According to PET-OMat-S (machine-learned potential), In$_5$P$_2$As$_3$ (Imm2, #44) has a shear modulus (Hill average) of 28.33 GPa, a Young's modulus (Hill average) of 71.88 GPa, a highest zone-centre vibration of the computed cell of 303.1 cm⁻¹, a Poisson's ratio (Hill average) of 0.269, a Vickers hardness (empirical estimate) of 4.277 GPa and a longitudinal speed of sound in a polycrystal of 4.214 km/s.
At the PBEsol level, S substituting for N in LaNiBN (P4/nmm) (12.5% S) shows a density of states within about 0.4 eV of the Fermi level of 0.422 states/eV per atom.
According to PBE, the (010) facet of Bi$_4$AsTe$_4$I (C2/m, #12) (thickness t = 4.3 Å) has a mean distance to the nearest neighbour of 2.920 Å, a distance between the film's outermost nuclei of 8.356 Å and a shortest distance between two atoms of 2.846 Å.
According to PBE, Sb$_{S}$ (site 3 of 3) in HfSSe (P3m1, #156) (site fraction 1/12) has a theoretical gap between filled and empty levels of 0.000 eV.